crystal, symmetry, case, functional, remark, result
monoclinic ZrO₂, P2₁/c, "Oᵢ, q = +2", r²SCAN, "such values missed their lab check, which had only other elements", "initial-state Zr 3d core-level binding energy shift relative to the pristine crystal for an atom 2.3 Å from the defect center 0.64 eV; initial-state Zr 3d core-level binding energy shift relative to the pristine crystal for an atom 2.6 Å from the defect center 0.41 eV; initial-state Zr 3d core-level binding energy shift relative to the pristine crystal for an atom 3.0 Å from the defect center 0.54 eV; initial-state Zr 3d core-level binding-energy shift relative to the perfect crystal (single atom 3.1 Å from the defect center, lower value of the 2 inequivalent sites at that distance) 0.33 eV; initial-state Zr 3d core-level binding energy shift relative to the pristine crystal for an atom 3.1 Å from the defect center (higher value of 2 inequivalent site types at that distance) 0.53 eV"
ordered Hf₀.₅Zr₀.₅O₂, Pc, "C_O, polar o-phase, (001) planes stacked Hf/Zr/Hf/Zr, q = +2, O site with 2 × d(Hf–O) of 2.12–2.24 Å and 2 × d(Zr–O) of 2.15–2.26 Å", r²SCAN, "such values missed their lab check, which had only other elements", initial-state Zr 3d core-level binding energy shift relative to the pristine crystal for an atom 2.2 Å from the defect center -0.38 eV; initial-state Zr 3d core-level binding energy shift relative to the pristine crystal for an atom 2.7 Å from the defect center 0.46 eV; initial-state Zr 3d core-level binding energy shift relative to the pristine crystal for an atom 3.5 Å from the defect center 0.47 eV; initial-state Zr 3d core-level binding energy shift relative to the pristine crystal for an atom 5.1 Å from the defect center 0.57 eV